Q: What does DFT-r2SCAN give for Li2Hf6CON6 (Fm-3m)?
A: The net moment is 0.00 μB/atom.

Q: What does DFT-r2SCAN give for VS (P6_3/mmc)?
A: The net moment is 0.00 μB/atom.

Task: estimate the DFT-r2SCAN result for Ni2PaDyB8 (Pmc2_1) (remark: 4f moments left out; the magnetic order is undecided).
Answer: net moment 0.00 μB/atom

Task: estimate the DFT-HSE06 result for K3Mn2O8 (R3m) (remark: the magnetic order is undecided).
Answer: net moment 0.08 μB/atom

Task: estimate the DFT (LDA) result for Pd3Bi2 (P-6m2).
Answer: net moment 0.00 μB/atom

Q: What does DFT-r2SCAN give for Al6Au2Pt (I4/mcm)?
A: The net moment is 0.00 μB/atom.

Task: estimate the DFT-r2SCAN result for GaSbTe (Pnma).
Answer: net moment 0.00 μB/atom

Q: What does DFT-r2SCAN give for TaZr3LiN6 (C2)?
A: The net moment is 0.00 μB/atom.